Simulation summary

compound; theory; remark; binding energy of the free neutral atom to the sheet (positive if bound) [eV]
adsorbed fluorine atom on freestanding single-layer WS2 (2H phase) under a biaxial tensile strain of 4%; rev-vdW-DF2; not checked against measurements; 1.72
isolated Pd adatom on an unsupported GaS monolayer; HSE06; not checked against measurements; 1.51